Pd2FeF8 (C2/m, monoclinic) by HSE06 => magnitude of the largest Fe magnetic moment within atomic spheres 4.11 Bohr magnetons, magnitude of the largest Pd magnetic moment within atomic spheres 0.30 Bohr magnetons, magnitude of the largest F magnetic moment within atomic spheres 0.10 Bohr magnetons
Y4AsSe3 (I4/mmm) by r2SCAN => avg. Bader charge (Y) 1.73 e, avg. Bader charge (As) -2.05 e, avg. Bader charge (Se) -1.62 e
PdPt2B (Imma) by r2SCAN => ε2^inter(0.5 eV) 58, ε2^inter(0.75 eV) 39, ε2^inter(1 eV) 35, ε2^inter(1.25 eV) 29, ε2^inter(1.5 eV) 26, ε2^inter(2 eV) 19
Al4InPt3Sr2 (P-4m2, tetragonal) by r2SCAN => density of states at the Fermi level 0.52 per eV per atom
TlPdLa (P-62m, hexagonal) by r2SCAN => density of states at the Fermi level with spin-orbit coupling 0.68 per eV per atom
Sn2Rh3Mg2 (R-3m, rhombohedral) by r2SCAN => electric field gradient Vzz at Mg -1.36 ×10²¹ V/m², asymmetry parameter of the electric field gradient at Mg 0.00, Mg quadrupolar coupling constant CQ (absolute value) 6.52 MHz, highest NQR transition frequency for Mg 1.96 MHz, electric field gradient Vzz at Sn 14.4 ×10²¹ V/m², asymmetry parameter of the electric field gradient at Sn 0.00
Th2AcGeN5 (I4/mcm, tetragonal) by r²SCAN + spin-orbit coupling => VB spin splitting 0.00 meV, spin-splitting coefficient αVB 0.00 eV Å, CB spin splitting 0.00 meV, conduction-band spin-splitting coefficient α 0.00 eV Å
ScAgSe2 (P2_12_12_1, orthorhombic) by r2SCAN => electron density-of-states effective mass 2.9 m_e, effective density of states for electrons at room temperature 1.2e+20 per cm³, gap to the next-higher conduction band 0.00 eV, mh* 0.63 m_e, valence-band density-of-states effective mass 0.69 m_e, Nv at room temperature 1.4e+19 per cm³
La7PS5 (Cmcm, orthorhombic) by r²SCAN+rVV10 => density of states at the Fermi level 0.48 per eV per atom
Ga2Ca2GeO7 (P2_1, monoclinic) by r2SCAN => electron density-of-states effective mass 0.41 m_e, effective density of states for electrons at room temperature 6.5e+18 per cm³, gap to the next-higher conduction band 2.21 eV, mh* 6.8 m_e, valence-band density-of-states effective mass 5.9 m_e, Nv at room temperature 3.6e+20 per cm³
RuScCa2O6 (P2_1/c, monoclinic) by r2SCAN => average Bader volume per Ca atom 11.5 Å³, average Bader volume per Sc atom 8.1 Å³, average Bader volume per Ru atom 9.7 Å³, average Bader volume per O atom 12.9 Å³
C26H24Cl2FeN8O10S2 (P-1, triclinic) by r²SCAN+rVV10 => avg. Bader charge (Cl) 3.29 e